DFT results

ordered GaAs$_{0.4}$Sb$_{0.6}$ (space group #119), +2.4% axial strain along [110] at fixed cross-section by HSE06 hybrid DFT => mean distance to the nearest neighbour 2.588 Å, shortest distance from Ga to its first shell of neighbours 2.529 Å, longest distance from Ga to its first shell of neighbours 2.648 Å
BiO$_{2}$Y$_{2}$ (space group #139), P = 7.5 GPa by r2SCAN meta-GGA => volume 18.6 Å³ per atom
Zr3Rh2Ga4 (space group P-6) by rVV10 => density of states within about 0.2 eV of the Fermi level 0.372 states/eV per atom
AuMnSe$_{4}$ (space group #10), spin spiral with a rotation angle of 120° by DFT (PBEsol) => mean distance to the nearest neighbour 2.431 Å
HgNa (space group #166) by DFT-LDA (remark: doubtful: it includes the strain energy of another functional's geometry) => energy relative to the Cmcm structure 110.7 meV/atom
C15 LaOs$_{2}$ (space group #227) by WC => calculated band gap 0.00 eV; vs experiment: band gap = 0 eV (C15, a metal, no gap)
IrPSb (space group #14) by mBJ => calculated band gap 1.16 eV
As$_{3}$H$_{4}$MnNS$_{6}$ (space group #146), +0.75% biaxial strain parallel to (0001) by PBEsol+DMFT => largest lasting moment of a d shell in the paramagnet 4.813 μB, largest instantaneous moment of a d shell 4.833 μB
Pb2SSe, sheet, -0.8% biaxial strain in its plane by DFT (PBEsol) => mean distance to the nearest neighbour 2.726 Å, height between the outermost atoms 2.789 Å, shortest distance from S to its first shell of neighbours 2.674 Å, longest distance from S to its first shell of neighbours 2.993 Å
AlCo$_{2}$Fe$_{2}$ (space group #166) by HSE06 hybrid DFT => density of states within about 0.2 eV of the Fermi level 0.264 states/eV per atom, spin polarisation near the Fermi level -17.37 %, largest spin moment on one atom 3.035 μB
Cu$_{3}$Nb$_{2}$ (space group #129) by DFT (PBEsol) => refractive index at 193 nm 1.229, extinction coefficient at 193 nm 2.284
AgAlSc$_{4}$Zn$_{2}$ (space group #12), R$\bar{3}$m ordering by DFT (PBEsol) => volume 18.6 Å³ per atom